Calculated properties

crystal, space group, functional, result
CdHfO₃, "R3̄, no. 148", hybrid DFT (HSE06), calculated least direct gap 4.73 eV; density 8.54 g/cm³; energy above competing phases 9 meV/atom
BaSrHf₂O₆, "I4̄2m, no. 121", DFT (PBE), density 7.80 g/cm³; energy above competing phases 12 meV/atom; cohesive energy 6.82 eV/atom
LaScGe, I4/mmm, DFT (r2SCAN), volume 26 Å³ per atom
MnOsIrGa, F-43m, DFT (PBEsol), magnetisation μ0M in PBEsol 0.00 T
Si₂As₂H, "Pbam, no. 55", DFT (r2SCAN), volume 21 Å³ per atom
Gd(OH)₂Br, "P2₁/m, no. 11", r²SCAN+rVV10, density 5.93 g/cm³; energy above competing phases -55 meV/atom; cohesive energy 4.89 eV/atom
LuMnSi₂, "Cmcm, no. 63", DFT (r2SCAN), shear modulus 75 GPa; Young's modulus 188 GPa
IrTe₆Cl₃, "R3̄c, no. 167", r²SCAN+rVV10, net magnetic moment 0.0 μB per atom